Compound  Symmetry  System  Method  Result
phenacite-type Ge3N4  -  (0001)-oriented surface, 4.6-Å-thick slab  DFT-LDA  surface energy per unit area 2.52 J/m2
N4Ti3Zr  #65  -  r2SCAN meta-GGA  D(E) averaged from about 0.4 eV below to about 0.4 eV above EF 0.401 states/eV per atom